Simulation summary

At the LDA level, Cu2ZnCdGa2S6 in P1, No. 1 shows a calculated smallest direct gap of 0.511 eV.
According to HSE06, In2GaBNP3 in P1 (-1% biaxial strain in the (010) plane) has a longest distance from In to its first shell of neighbours of 2.653 Å and a strain normal to the (010) plane of 0.671 %.
At the HSE06+D3 level, C6H6In2F2S4 in P-1, No. 2 (at 1 GPa) (remark: doubtful) shows a hole mass (harmonic mean over directions) of 3.980 m_e.
At the MACE-MPA-0 (machine-learned potential) level, Cs2CuSnTeSe3 in Cm, No. 8 shows a lowest optical phonon at the zone centre (negative if imaginary) of 26.18 cm⁻¹.
At the HSE06 level, Hf3NbO8 in Cmmm, No. 65 (-1% uniaxial strain along [001]) (remark: doubtful: a missing or small moment may come from starting with too little spin, or none) shows a calculated band gap of 0.00 eV.
According to PBEsol, Zr3Fe2Cu in P4/mmm, No. 123 (remark: without LO-TO splitting) has a highest zone-center phonon frequency of 230 cm⁻¹.
According to LDA, Sc4In3N7 in I4/mmm, No. 139 (at 6 GPa) has a calculated smallest direct gap of 0.460 eV.
According to r2SCAN, SrSnSe2 in P4/mmm, No. 123 has a density of 5.186 g/cm³, a mean distance to the nearest neighbour of 3.074 Å, a lattice constant a of 4.355 Å, a lattice constant c of 6.149 Å and a shortest distance from Sn to another atom of 3.074 Å.
At the SCAN0 level, CrSiO3 in Pmma (spins up-up-down) shows a largest spin moment on one atom of 3.725 μB and an energy relative to the parallel start of -32.31 meV per Cr atom.
According to r2SCAN, RhCuF6 in C2/m, No. 12 (C2/m order with 33% unlike pairs) has a net magnetic moment of 0.25 μB per atom.
At the LDA (VWN) level, Au5Sn in P2/m, No. 10 shows a density of states within about 0.2 eV of the Fermi level of 0.324 states/eV per atom.
According to r2SCAN, CaScAuSe3 in P21/m, No. 11 has a volume of 22.9 Å³ per atom.
According to PBEsol, Sc3Hf2ZrRu3Ir3 in Imm2 (-2.25% biaxial strain in the (010) plane) has a density of states within about 0.4 eV of the Fermi level of 0.320 states/eV per atom, an energy relative to the unstrained cell of 18.53 meV/atom and a mean in-plane stress, positive in tension of -8.407 GPa.
At the HSE06 level, MgBeSi2As4 in I-4, No. 82 (-3% biaxial strain in the (001) plane) shows a calculated band gap of 1.69 eV.
At the HSE06 level, PbGeSi4N8 in I-4, No. 82 shows a lattice constant a of 6.667 Å, a lattice constant c of 6.826 Å, a density of 5.520 g/cm³, a mean distance to the nearest neighbour of 1.762 Å, a shortest distance from Ge to its first shell of neighbours of 1.896 Å and a longest distance from Ge to its first shell of neighbours of 1.896 Å.
According to PET-OMat-S (machine-learned potential), TiPtSi in P-62m, No. 189 has a volume of 15.0 Å³ per atom.